Computed values

Task: estimate the r²SCAN+rVV10 result for cubic Cd3Sn (space group Pm-3m, cubic).
Answer: formation energy per atom 0.08 eV atom⁻¹

Task: estimate the r²SCAN+rVV10 result for tetragonal SrPb4Se5 (space group I4/m, tetragonal).
Answer: formation energy per atom -1.01 eV atom⁻¹

Task: estimate the r²SCAN+rVV10 result for RbNbTe2 (space group P63/mmc).
Answer: formation energy per atom -0.77 eV atom⁻¹

Task: estimate the r²SCAN result for orthorhombic Bi2SnS4 (space group Pnma, orthorhombic).
Answer: formation energy per atom -0.41 eV atom⁻¹

Task: estimate the r²SCAN+rVV10 result for CsSnSb (space group P63mc).
Answer: formation energy per atom -0.45 eV atom⁻¹

Q: What does r²SCAN give for tetragonal RhIrO4 (space group P-42_1m, tetragonal)?
A: The formation energy per atom is -0.98 eV atom⁻¹.

Task: estimate the HSE result for trigonal Cu2SnSiS4 (space group P3_1, trigonal).
Answer: formation energy per atom -0.53 eV atom⁻¹

Task: estimate the r²SCAN result for trigonal Sr2C12HF (space group P3m1, trigonal).
Answer: formation energy per atom -0.48 eV atom⁻¹

Q: What does r²SCAN+rVV10 give for Lu2CdS4 thiospinel?
A: The formation energy per atom is -1.92 eV atom⁻¹.

Task: estimate the r²SCAN result for tetragonal zirconium boride (space group I4_1/amd, tetragonal).
Answer: formation energy per atom -1.00 eV atom⁻¹
Experiment gives ZrB2 (P6/mmm) a formation enthalpy of -308.78 kJ/mol, or -1.0668 eV/atom.

Q: What does r²SCAN give for ScMg2AlB8 (space group P6/mmm)?
A: The formation energy per atom is -0.36 eV atom⁻¹.

Task: estimate the r²SCAN result for orthorhombic Be2MoO4 (space group Pnma, orthorhombic).
Answer: formation energy per atom -2.26 eV atom⁻¹

Q: What does HSE give for trigonal MgPa2O6 (space group P-3m1, trigonal)?
A: The formation energy per atom is -3.50 eV atom⁻¹.

Task: estimate the r²SCAN result for hexagonal HoRu3B2 (space group P6/mmm, hexagonal).
Answer: formation energy per atom -0.53 eV atom⁻¹

Q: What does r²SCAN give for tetragonal Nd2LuGa5O12 (space group I4_122, tetragonal)?
A: The formation energy per atom is -2.75 eV atom⁻¹.

Q: What does r²SCAN+rVV10 give for monoclinic TiO(SeO3) (space group P2_1/c, monoclinic)?
A: The formation energy per atom is -1.95 eV atom⁻¹.